DFT results

amorphous InGaZnO4 with a low mass density of 5.53 g cm⁻³, O atom (bonded to 1 In and 2 Ga; 3.79 Å from the defect) at interstitial H (charge -1; as a hydroxyl; nearest metals Ga at 2.4 Å, Zn at 2.5 Å, In at 3.1 Å, Ga at 3.4 Å and Zn at 3.6 Å) by LAK on r²SCAN geometries (remark: such values missed their lab check; a learned potential made the glass; metals trap two of the electrons, and in HSE06 such forms are almost never as stable as charge +1; includes a lasting rearrangement of the glass) => quadrupole coupling C_Q of ¹⁷O 4.89 MHz
Cl-covered Ge(110), reaction SiH4(g) + Cl* → H* + SiH3Cl(g) (exchange with a surface group; the two bonds swap partners) at a surface Ge atom, 1.36 nm² cell by ωB97M-V//r²SCAN+rVV10 (remark: not checked against measurements; includes the strain of a crowded layer) => activation barrier (from the adsorbed state) 2.01 eV, transition-state energy (relative to the separated reactants) 1.81 eV, reverse barrier (from the adsorbed products) 2.74 eV, overall barrier (largest rise from any state to a later one, desorption included) 2.01 eV
atomic H adsorbed on Ir(211) precovered with 9.1 NH per nm², 1.09 nm² cell by r²SCAN+rVV10//rev-vdW-DF2 (remark: the same calculation in rev-vdW-DF2 missed its lab check on clean surfaces; the layer rearranges into a higher form than its reference, and a lower one may exist) => formation energy (against H2(g)) -0.45 eV, change in adsorption energy from the clean surface (positive if weaker) 0.47 eV
AlN [P63mc], slip by 1/3[-12-10] on (10-10), between atomic planes 1.79 Å apart, with 2×10²⁰ free electrons per cm³ by HSE06 on r²SCAN geometries (remark: not checked against measurements) => unstable stacking fault energy (relaxed only along the normal) 2729 mJ/m²
monoclinic ZrO2 [P21/c], interstitial H next to interstitial H, charge +1, spin 1/2, about C1 symmetry, nucleus: Zr with 7 O at 2.05 to 2.29 Å, 3.32 Å from the atom with the most spin by PBEsol on HSE06 geometries (remark: not checked against measurements; this charge is never the stable one) => quadrupole coupling eQVzz/h of ⁹¹Zr -21.1 MHz
the gas-phase dissociative ionization e⁻ + CF3CF2CH3 → CH3CFCF3⁺ + F + 2 e⁻, parent molecule: 1,1,1,2,2-pentafluoropropane by ωB97M-V//ωB97X-D3(BJ) => thermochemical threshold energy at 0 K 13.53 eV
hydroxylated m-HfO2(-111) with 2.3 terminal and 2.3 bridging OH groups per nm², band of the C-C stretch of CH bonded to two C (mixed with the bend of CH bonded to two C; skeletal bend at CH bonded to two C; the 3rd highest in wavenumber of 3 such; one mode per cell) at the reacting site after the step OH* + aniline → NHPh* + H2O, 1.3 nm² surface cell by PBEsol (remark: the product may have lower forms) => mean length of the stretching bonds 1.395 Å
zinc-blende SiGe [F-43m], interstitial H, an ordered alloy, charge -1, atom: Ge with 4 Si at 2.42 to 2.63 Å, 4.2 Å from the defect by r²SCAN => Bader charge of Ge (ground state) -0.26 e, change in the Bader charge of Ge (from the perfect crystal) 0.09 e
the gas-phase oxidative addition MoCp2 + NH3 → MoH(NH2)Cp2 by PW6B95-D3(BJ)//ωB97X-D3(BJ) (remark: the same calculation in ωB97M-V missed its lab check on activation energies) => activation enthalpy at 298 K (from separated reactants, singlet path) 59.4 kJ/mol
Sc2Ru12P7 [P-6], relaxed using the r2SCAN functional by r²SCAN + Boltzmann transport with a constant relaxation time (remark: this method missed its lab check on Hall coefficients for a constant mean free path; so anisotropic that a polycrystal's value can lie far from the mean) => ordinary weak-field Hall coefficient at 295 K (negative if electron-like) (field along a) 0.010 ×10⁻¹⁰ m³/C, ordinary weak-field Hall coefficient at 295 K (negative if electron-like) (field along c) 4.29 ×10⁻¹⁰ m³/C, ordinary weak-field Hall coefficient at 295 K (negative if electron-like) (averaged over directions) 1.44 ×10⁻¹⁰ m³/C
WSi2 [I4/mmm], C11b structure, under a constant hydrostatic tension of 2 GPa, in tension along [001], other stresses relaxed, stress and strain counted from the hydrostatic state by PBEsol (remark: past the first instability in r2SCAN) => true tensile stress (at 10% tensile strain) 31.1 GPa, true tensile stress (at 12.5% tensile strain) 33.6 GPa, true tensile stress (at 15% tensile strain) 34.8 GPa, true tensile stress (at 17.5% tensile strain) 35.4 GPa, true tensile stress (at 20% tensile strain) 34.6 GPa, true tensile stress (at 22.5% tensile strain) 33.5 GPa
4-layer stack of GaS in AbbA BccB CaaC AbbA stacking, site letters run upward through the stack, cations lowercase and anions uppercase by optB86b-vdW (remark: not checked against measurements) => valence band maximum relative to the vacuum above -5.908 eV, conduction band minimum relative to the vacuum above -4.127 eV
amorphous InZnO_x (In/Zn = 1/3), O atom (bonded to 4 Zn; 2.38 Å from the defect) at interstitial H (charge +1; as a hydroxyl; nearest metals Zn at 2.2 Å, Zn at 2.3 Å, In at 2.7 Å, In at 2.8 Å and Zn at 2.9 Å) by HSE06 on r²SCAN geometries (remark: such values missed their lab check; a learned potential made the glass) => quadrupole coupling C_Q of ¹⁷O 2.10 MHz
interstitial oxygen in amorphous indium zinc oxide (In:Zn = 1:1), charge 0, as a peroxide ion, with O bonded to Zn at 1.98 Å, Zn at 2.10 Å, In at 2.62 Å, and O bonded to Zn at 2.03 Å, In at 2.11 Å by r²SCAN (remark: a learned potential made the glass) => O-O bond length 1.495 Å, highest harmonic wavenumber of the defect's atoms, with the host held 862 cm-1, mean Bader charge of that O -0.71 e
MgO, yttrium-on-magnesium substitution (Y(Mg)), defects of charge +1, ignoring scattering from mobile carriers by PBEsol (partly with r²SCAN force constants) + T-matrix and Boltzmann transport (remark: the same calculation in r2SCAN missed its lab check on dopants that give free carriers; the defect's scattering is probably a little low) => lattice thermal conductivity at 300 K (1e17 defects/cm³) 54.2 W/(m K), lattice thermal conductivity at 300 K (1e18 defects/cm³) 53.9 W/(m K), lattice thermal conductivity at 300 K (1e19 defects/cm³) 51.5 W/(m K), lattice thermal conductivity at 300 K (1e20 defects/cm³) 39.7 W/(m K), lattice thermal conductivity at 300 K (1e21 defects/cm³) 19.3 W/(m K)
isolated Re atom on suspended single-layer h-BN containing a hexavacancy whose 6 edge atoms are each passivated by one H by HSE06+rVV10 on r²SCAN+rVV10 geometries (remark: the same calculation in r2SCAN+rVV10 missed its lab check; a lower state that displaces an atom of the sheet isn't counted) => energy relative to an adatom on the pristine sheet (at its deepest site) 0.07 eV
the aqueous cleavage of the B-O bond of B(OH)2-OB(OH)2 (a cluster model of B2O3) by F⁻, 3 further explicit waters, etchant at 1 mol/L, associative path by LC-ωPBE-D3(BJ)/SMD//B3LYP-D4 (remark: this method missed its lab check; the change with temperature is unreliable) => log10 of the Eyring rate per bond in s⁻¹ (80 °C, 1 mol/L of etchant) -0.2
rock salt Al0.67Sc0.33N with Be on 4.17% of the cation sites and O on 4.17% of the anion sites, stress-free, one quasi-random Al30Sc16Be2N46O2 cell by LDA (remark: not checked against measurements) => lattice constant a 4.174 Å
amorphous SiO2 with 4.1 OH/nm², reaction O-[C4H12NSi]* + MoCp2H2 → O-MoH(C5H5)2* + [C4H12NSi]H (MoCp2H2 = bis(cyclopentadienyl)dihydridomolybdenum) at a full inhibitor layer of bis(dimethylamino)dimethylsilane (bound by SiMe2(NMe2)2 + H* → SiC4H12N* + C2H7N; 2.1 per nm²), less one molecule per cell,, 1.45 nm² supercell, gas pressure 10 Pa by transition-state theory on optB88-vdW//r²SCAN+rVV10 (remark: not checked against measurements; an unconfirmed saddle; one patch of a glass that a learned potential made; the reference layer relaxed to a lower form; the slab has a lower form; with estimated vibrations) => log10 of the rate constant of the reaction from the adsorbed state in s⁻¹ (250 °C) -14.2
a shorted capacitor of polar (Pca21) HfO2 (001) between NiO2-ended LaNiO3(001) electrodes, 8 cation planes thick, cubic perovskite LaNiO3 strained to fit the film, abrupt single-domain model, polarization counted from cubic fluorite, at the interface that the polarization points toward by r²SCAN+rVV10 (remark: not checked against measurements; the electrode is strained by up to 6.6%; an electrode reconstructed) => areal density of contacts from the film's Hf to the electrode's Ni 22.9 per nm², shortest length of contacts from the film's Hf to the electrode's Ni 2.89 Å, mean length of contacts from the film's Hf to the electrode's Ni 3.08 Å, areal density of contacts from the film's Hf to the electrode's La 7.6 per nm², shortest length of contacts from the film's Hf to the electrode's La 4.11 Å, mean length of contacts from the film's Hf to the electrode's La 4.12 Å
gas-phase negative ion formation via e⁻ + RhOI2 → RhOI⁻ + I by r²SCAN-D4//ωB97X-D3(BJ) (remark: not checked against measurements) => thermochemical threshold energy at 0 K -0.45 eV
F⁻-mediated splitting of In(OH)F(H2O)-NHIn(OH)2(H2O) (InN model cluster) at its In–N bond under aqueous conditions, with 3 extra explicit water molecules and 1 M etchant, route where the new group first attaches to the metal by ωB97M-V/C-PCM//B3LYP-D4 (remark: this method missed its lab check; the change with temperature is unreliable; the metal has fewer neighbors than in many solids, so may react far more easily than its film; the metal may hold too few waters; ωB97M-V's barriers on metals are below measured ones; forms with a further bridge, which can be much lower, were left out) => log10 of the Eyring rate per bond in s⁻¹ (80 °C, 1 mol/L of etchant) 2.5
H-terminated Si(110) (one H per top-layer Si atom), reaction PH3 → PH2* + H* (opening one of the surface's Si-Si bonds), 1.25 nm² supercell, gas pressure 10 Pa by transition-state theory on rev-vdW-DF2//r²SCAN+rVV10 (remark: this method missed its lab check on sticking probabilities) => Arrhenius activation energy of the reaction from the adsorbed state (250 °C) 1.77 eV, log10 of the rate constant of the reaction from the adsorbed state in s⁻¹ (250 °C) -6.1, log10 of the reverse rate constant in s⁻¹ (250 °C) -0.6, log10 of the forward rate per site in s⁻¹, ignoring the reverse reaction (250 °C) -14.5
amorphous In-Ga-Zn-O (In:Ga:Zn = 5:1:6), Zn atom (bonded to 4 O; 2.78 Å from the defect) at an O vacancy holding one H (charge -1; as H on metal; the missing O was bonded to 2 In and 2 Zn; nearest metals In at 1.6 Å, In at 1.9 Å, In at 2.5 Å, Zn at 2.5 Å and Zn at 2.8 Å) by LAK on r²SCAN geometries (remark: such values missed their lab check; a learned potential made the glass; it may ionize in a larger cell; metals trap two of the electrons, and in HSE06 such forms are almost never as stable as charge +1; includes a lasting rearrangement of the glass) => quadrupole coupling C_Q of ⁶⁷Zn 29.8 MHz
gas-phase reaction MoBr4 → MoBr3 + Br by ωB97M-V//PBE0-D3(BJ) (remark: not checked against measurements) => reaction enthalpy at 298 K 254.9 kJ/mol
gaseous Ru(NH2)2, name: diamidoruthenium by r²SCAN-D4//ωB97X-D3(BJ) (remark: the singlet is spin-contaminated, so the true gap is probably about twice this; a ground state's spin is unsure) => electronic energy of the singlet relative to the triplet 0.28 eV
4H-SiC(0001) with single-bilayer steps and hydrogen passivation everywhere but the reaction site, reaction SiHCl(g) → SiHCl* (addition to dangling bonds; the Si atom bridges the two sites) at two neighbouring atoms of a step's edge (bare C and bare C), 2.62 nm² supercell by r²SCAN+rVV10 => length of the new Si-C bond in the product (shorter of two) 1.97 Å, length of the new Si-C bond in the product (longer of two) 2.01 Å
2H-WS2, hydrogen at an interstitial site (H(i)), 2H phase, experimental lattice parameters, charge state +1, D3h symmetry by HSE06 => mean distance from H to 3 W neighbours (for the defect's H) 1.851 Å
Cu adatom on Cu(110), 1.5% biaxial compression by transition-state theory on r²SCAN+rVV10 (remark: not checked against measurements) => rate per path of hopping in the easiest direction (25 °C) 7e+06 s⁻¹, rate per path of hopping in the easiest direction (100 °C) 9.2e+07 s⁻¹, rate per path of hopping in the easiest direction (250 °C) 1.7e+09 s⁻¹, rate per path of hopping in the easiest direction (400 °C) 8.8e+09 s⁻¹
gaseous Hf(SiH3)4, name: tetrakis(silyl)hafnium by ωB97X-D3(BJ) => Hf-Si distance (center to ligand) 2.716 Å, smallest Si-Hf-Si angle 109 degrees, largest Si-Hf-Si angle 110 degrees
clean Ru(0001), Cl atom (bonded to 3 Ru of the surface; one of 3 alike) of the adsorbed product of the step MoCl3* → MoCl2* + Cl* (earlier: MoCl5 dissociates at its bond to Cl, then the fragment gives Cl to the face), at a coverage of 0.99/nm² by r²SCAN ΔSCF on r²SCAN+rVV10 geometries (remark: its lab check passed, but had no case like this; the product may have lower forms) => core-level Cl 2p3/2 binding energy (from the Fermi level, calibrated to one measured line) 198.82 eV
process e⁻ + Ru(CO)3(PF3) → Ru(CO)3 + PF3⁻ (dissociative attachment, gas phase) by PBE0-D3(BJ)//ωB97X-D3(BJ) (remark: not checked against measurements) => thermochemical threshold energy at 0 K 1.96 eV